| Crystal | Case | Functional | Remark | sum of the atomic-sphere magnetic moments of the departing fragment at 110.8 fs [Bohr magnetons] | sum of the atomic-sphere magnetic moments of the departing fragment at 136.04 fs [Bohr magnetons] | sum of the atomic-sphere magnetic moments of the departing fragment at 166 fs [Bohr magnetons] | sum of the atomic-sphere magnetic moments of the departing fragment at 191.5 fs [Bohr magnetons] | sum of the atomic-sphere magnetic moments of the departing fragment at 221.5 fs [Bohr magnetons] | sum of the atomic-sphere magnetic moments of the departing fragment at 253 fs [Bohr magnetons] |
|---|---|---|---|---|---|---|---|---|---|
| hydroxylated monoclinic HfO2(001), with 7.6 bridging OH per nm², then modified (OH replaced by F: 5.7 per nm²) | recoil ejection of Hf from the surface, kick along the outward normal to the Hf atom, which has 4 Hf-O and 2 Hf-F bonds to the surface and lies 1.16 Å below the highest atom, 1.06 nm² cell at 0 K, one trajectory after a recoil of 21.52 eV, the departing fragment being the kicked atoms with any ligands that hung on them, less any that have broken away | r2SCAN molecular dynamics | may be off, as the trajectory didn't conserve energy well | 0.00 | 0.00 | 0.00 | 0.00 | 0.00 | 0.00 |